DFT results

Al3 As1 B1 P3 (Pmm2), under biaxial strain of -0.75% in the (001) plane by GFN1-xTB (tight binding) → energy relative to the unstrained cell 0.795 meV/atom, mean in-plane stress, positive in tension -0.914 GPa
D022 vanadium trialuminide, +1.6% uniaxial deformation along [100] by MACE-MPA-0 (machine-learned potential) → energy relative to the unstrained cell 0.985 meV/atom, uniaxial stress, positive in tension 1.419 GPa
zinc-blende GaN (F-43m), -1.2% biaxial strain in the (110) plane by r²SCAN → energy relative to the unstrained cell 4.419 meV/atom, mean in-plane stress, positive in tension -5.244 GPa
zinc-blende indium nitride, (001) biaxial strain, ε_∥ = +1.6%, ε_⊥ = 0 by vdW-DF2 → energy relative to the unstrained cell 5.466 meV/atom, mean in-plane stress, positive in tension 3.252 GPa
cubic zinc selenide, -1.5% uniaxial deformation along [001] by PET-OMat-S (machine-learned potential) → energy relative to the unstrained cell 0.700 meV/atom, uniaxial stress, positive in tension -0.654 GPa
I5 Li1 Sn2 (C2), +2% axial strain along [100] at fixed cross-section by mBEEF (remark: doubtful: the cell may not be fully relaxed) → energy relative to the unstrained cell 0.673 meV/atom
Li3 Nb1 S3 Te1 (R3m), under biaxial strain of +2% in the (0001) plane by PET-OMat-S (machine-learned potential) → energy relative to the unstrained cell 1.171 meV/atom, mean in-plane stress, positive in tension 0.306 GPa
RbCdClBr2 (P21/m), +1.5% biaxial strain in the (001) plane by PET-OMAD-S (machine-learned potential) → energy relative to the unstrained cell 0.834 meV/atom, mean in-plane stress, positive in tension 0.271 GPa
Ta2Si (I4/mcm), +1.2% uniaxial strain along [100] by MACE-MPA-0 (machine-learned potential) → energy relative to the unstrained cell 1.906 meV/atom, uniaxial stress, positive in tension 3.154 GPa
ordered Ga0.75Al0.25As0.5Sb0.5 (Pmm2), under biaxial strain of +1.6% in the (100) plane by DFT-LDA → energy relative to the unstrained cell 4.659 meV/atom, mean in-plane stress, positive in tension 1.762 GPa
B1 calcium telluride, under biaxial strain of -2.4% in the (001) plane by PET-OMat-S (machine-learned potential) → energy relative to the unstrained cell 11.98 meV/atom, mean in-plane stress, positive in tension -2.564 GPa
Ag2 Cl6 Zr1 (R-3), under biaxial strain of -2% in the (0001) plane by r2SCAN+D3(BJ) → energy relative to the unstrained cell 2.346 meV/atom, mean in-plane stress, positive in tension -0.774 GPa
InGaAl2P4 (Cm), -4.5% biaxial strain in the (001) plane by GGA-PBEsol → energy relative to the unstrained cell 40.53 meV/atom, mean in-plane stress, positive in tension -6.920 GPa
B1 Ca2 Co2 Si1 (Immm), under biaxial strain of -3% in the (100) plane by HSE (remark: doubtful) → energy relative to the unstrained cell 17.64 meV/atom
B2 TiCo (Pm-3m), +3% biaxial strain in the (110) plane by DFT-LDA (remark: doubtful) → energy relative to the unstrained cell 14.62 meV/atom, mean in-plane stress, positive in tension 6.347 GPa
GaAl2P2As (I-4m2), +3% biaxial strain in the (001) plane by PET-OMAD-S (machine-learned potential) → energy relative to the unstrained cell 12.48 meV/atom, mean in-plane stress, positive in tension 3.076 GPa
WC-type NbN (P-6m2), +1.5% shear strain between [11-20] and [1-100] by SevenNet-l3i5 (machine-learned potential) → energy relative to the unstrained cell 1.130 meV/atom, shear stress 2.164 GPa
wurtzite aluminum nitride, +1.12% shear deformation between [0001] and [11-20] by optB88-vdW → energy relative to the unstrained cell 0.483 meV/atom, shear stress 1.313 GPa
Sr2Sc3InO8 (Cm), +2.25% biaxial strain in the (100) plane by r²SCAN → energy relative to the unstrained cell 10.63 meV/atom, mean in-plane stress, positive in tension 5.746 GPa
ordered Cd0.2Hg0.8Se0.6Te0.4 (Imm2), under biaxial strain of +1.6% in the (001) plane by r2SCAN+rVV10 → energy relative to the unstrained cell 1.540 meV/atom, mean in-plane stress, positive in tension 0.507 GPa
Cl4 Cs1 K1 Pd1 (Pmmm), under biaxial strain of -3% in the (001) plane by PET-MAD-S 1.6 (machine-learned potential) → energy relative to the unstrained cell 5.842 meV/atom, mean in-plane stress, positive in tension -0.990 GPa
α-sodium cobalt oxide, (0001) biaxial strain, ε_∥ = +2%, ε_⊥ = 0 by r²SCAN → energy relative to the unstrained cell 9.752 meV/atom, mean in-plane stress, positive in tension 8.302 GPa
yttrium oxytelluride (Y2O2Te) (I4/mmm), -0.8% uniaxial deformation along [100] by SevenNet-l3i5 (machine-learned potential) → energy relative to the unstrained cell 0.521 meV/atom, uniaxial stress, positive in tension -1.054 GPa
Cd4 S3 Se1 Te2 Zn2 (C2), under biaxial strain of -1.5% in the (001) plane by MACE-MPA-0 (machine-learned potential) → energy relative to the unstrained cell 1.928 meV/atom, mean in-plane stress, positive in tension -0.739 GPa
B1 magnesium oxide, +3% shear deformation between [001] and [110] by GGA-PBEsol → energy relative to the unstrained cell 3.776 meV/atom, shear stress 4.332 GPa
CrB-type CaSi (Cmcm), -3% uniaxial strain along [100], other dimensions held by SevenNet-0 (machine-learned potential) → energy relative to the unstrained cell 5.615 meV/atom, uniaxial stress, positive in tension -2.513 GPa
ordered Mg0.25Zn0.75O (Cmmm), -0.8% uniaxial deformation along [100] by vdW-DF-cx → energy relative to the unstrained cell 0.314 meV/atom, uniaxial stress, positive in tension -1.317 GPa
ordered Mg0.5Zn0.5Se0.25Te0.75 (P-4m2), +1.5% shear deformation between [100] and [001] by PET-OMat-S (machine-learned potential) → energy relative to the unstrained cell 0.466 meV/atom, shear stress 0.326 GPa
ordered Mg0.75Zn0.25Se0.25Te0.75 (Cm), under biaxial strain of +0.75% in the (100) plane by GGA-PBEsol → energy relative to the unstrained cell 0.763 meV/atom, mean in-plane stress, positive in tension 0.537 GPa
SnSi3 (Imm2), -1.6% uniaxial strain along [001] by GFN1-xTB (tight binding) → energy relative to the unstrained cell 1.854 meV/atom, uniaxial stress, positive in tension -1.528 GPa
8H-silicon carbide, +3% axial strain along [1-100] at fixed cross-section by r²SCAN → energy relative to the unstrained cell 14.50 meV/atom, uniaxial stress, positive in tension 14.66 GPa
ordered Hg0.5Zn0.5S0.5Se0.5 (P3m1), under biaxial strain of +3% in the (0001) plane by AM05 → energy relative to the unstrained cell 11.74 meV/atom, mean in-plane stress, positive in tension 2.571 GPa